Computed values

r²SCAN+U run on K3FeO4 (potassium ferrate(V)) (space group Pnma) finished: number of 3p electrons per potassium atom in filled states = 5.9, occupied K 3p band center relative to the valence band maximum = -13.02 eV, number of 3d electrons per iron atom in filled states = 5.7, occupied Fe 3d band center relative to the valence band maximum = -5.32 eV, number of 2p electrons per oxygen atom in filled states = 5.0, occupied O 2p band center relative to the valence band maximum = -2.72 eV
r²SCAN run on Zr-Ir-Au-Zn compound Zr3Ir2AuZn3 (space group P-62m) finished: number of 4d electrons per zirconium atom in filled states = 3.2, occupied Zr 4d band centre relative to EF = -2.51 eV, number of 5d electrons per iridium atom in filled states = 8.1, occupied Ir 5d band centre relative to EF = -3.09 eV, number of 5d electrons per gold atom in filled states = 9.7, occupied Au 5d band centre relative to EF = -5.26 eV
r²SCAN run on yttrium rhodium antimonide Y4Rh7Sb6 (space group Im-3m) finished: number of 4d electrons per yttrium atom in filled states = 2.2, occupied Y 4d band centre relative to EF = -3.18 eV, number of 4d electrons per rhodium atom in filled states = 8.4, occupied Rh 4d band centre relative to EF = -2.83 eV, number of 5s electrons per antimony atom in filled states = 1.5, occupied Sb 5s band centre relative to EF = -10.56 eV
r²SCAN run on YPd15In4 (space group P4/mmm) finished: number of 5p electrons per indium atom in filled states = 1.9, occupied In 5p band centre relative to EF = -3.61 eV
r²SCAN+rVV10 run on cesium gold bromide Cs3Au2Br7 (space group I4/mmm) finished: number of 5p electrons per cesium atom in filled states = 6.0, occupied Cs 5p band centre relative to EF = -7.79 eV, number of 5d electrons per gold atom in filled states = 9.5, occupied Au 5d band centre relative to EF = -3.77 eV, number of 4p electrons per bromine atom in filled states = 5.5, occupied Br 4p band centre relative to EF = -2.58 eV
r²SCAN+U run on Cu2MnSbO4 (space group P-3m1) finished: number of 5p electrons per antimony atom in filled states = 1.4, occupied Sb 5p band centre relative to EF = -6.33 eV, number of 2p electrons per oxygen atom in filled states = 5.1, occupied O 2p band centre relative to EF = -4.77 eV
r²SCAN+rVV10 run on C6H7NO3S (space group Pca21) finished: number of 2p electrons per nitrogen atom in filled states = 4.0, occupied N 2p band center relative to the valence band maximum = -6.83 eV, number of 3p electrons per sulfur atom in filled states = 1.5, occupied S 3p band center relative to the valence band maximum = -6.10 eV
r²SCAN+rVV10 run on C13H17NO3SSe2 (space group P-1) finished: number of 2p electrons per nitrogen atom in filled states = 3.8, occupied N 2p band center relative to the valence band maximum = -5.77 eV, number of 4p electrons per selenium atom in filled states = 4.0, occupied Se 4p band center relative to the valence band maximum = -2.55 eV, number of 3p electrons per sulfur atom in filled states = 1.5, occupied S 3p band center relative to the valence band maximum = -8.35 eV
r²SCAN run on La6CoNiAg2 (space group R-3) finished: number of 5d electrons per lanthanum atom in filled states = 2.3, occupied La 5d band centre relative to EF = -1.61 eV, number of 4f electrons per lanthanum atom in filled states = 0.2, occupied La 4f band centre relative to EF = -1.50 eV, number of 3d electrons per cobalt atom in filled states = 7.9, occupied Co 3d band centre relative to EF = -2.00 eV
r²SCAN+U run on copper nickel fluoride Cu2NiF8 (space group P21/c) finished: number of 3d electrons per copper atom in filled states = 8.9, occupied Cu 3d band center relative to the valence band maximum = -3.62 eV, number of 3d electrons per nickel atom in filled states = 8.1, occupied Ni 3d band center relative to the valence band maximum = -1.61 eV, number of 2p electrons per fluorine atom in filled states = 5.6, occupied F 2p band center relative to the valence band maximum = -2.51 eV
r²SCAN run on KNb4O5F (space group P4/mmm) finished: number of 3p electrons per potassium atom in filled states = 6.0, occupied K 3p band centre relative to EF = -14.56 eV, number of 4d electrons per niobium atom in filled states = 3.4, occupied Nb 4d band centre relative to EF = -3.51 eV, number of 2p electrons per oxygen atom in filled states = 4.9, occupied O 2p band centre relative to EF = -5.69 eV
r²SCAN run on silver tin antimonide Ag3SnSb (space group P21/m) finished: number of 4d electrons per silver atom in filled states = 9.8, occupied Ag 4d band centre relative to EF = -5.19 eV, number of 5s electrons per tin atom in filled states = 1.7, occupied Sn 5s band centre relative to EF = -7.22 eV, number of 5p electrons per tin atom in filled states = 2.9, occupied Sn 5p band centre relative to EF = -3.37 eV
r²SCAN+rVV10 run on rubidium sodium protactinium telluride Rb4NaPa3Te8 (space group R-3m) finished: number of 4p electrons per rubidium atom in filled states = 6.0, occupied Rb 4p band center relative to the valence band maximum = -12.35 eV, number of 6d electrons per protactinium atom in filled states = 2.4, number of 5f electrons per protactinium atom in filled states = 1.9, occupied Pa 5f band center relative to the valence band maximum = -0.85 eV, number of 5s electrons per tellurium atom in filled states = 1.7
r²SCAN run on magnesium tin molybdenum oxide MgSnMoO6 (space group P42nm) finished: number of 5s electrons per tin atom in filled states = 0.6, occupied Sn 5s band center relative to the valence band maximum = -6.83 eV, number of 5p electrons per tin atom in filled states = 0.8, occupied Sn 5p band center relative to the valence band maximum = -4.45 eV, number of 4d electrons per molybdenum atom in filled states = 3.3, occupied Mo 4d band center relative to the valence band maximum = -4.63 eV
r²SCAN run on RhPd6Ag (space group C2/m) finished: number of 4d electrons per rhodium atom in filled states = 8.1, occupied Rh 4d band centre relative to EF = -2.53 eV, number of 4d electrons per palladium atom in filled states = 9.3, occupied Pd 4d band centre relative to EF = -2.56 eV, number of 4d electrons per silver atom in filled states = 9.8, occupied Ag 4d band centre relative to EF = -4.30 eV
r²SCAN run on Ba-Sr-Ca compound BaSr3Ca4 (space group Pmn21) finished: number of 5p electrons per barium atom in filled states = 6.0, occupied Ba 5p band centre relative to EF = -14.51 eV